DFT results

| Crystal | Case | Functional | Voronoi atomic spin population ρ [electrons] |
|---|---|---|---|
| monoclinic HfO2 | osmium substituting for hafnium, charge +1, spin 3/2, about C1 symmetry, nucleus: Hf with 7 O at 2.04 to 2.21 Å, 3.19 Å from the atom with the most spin | PBEsol on HSE06 geometries | 0.006 |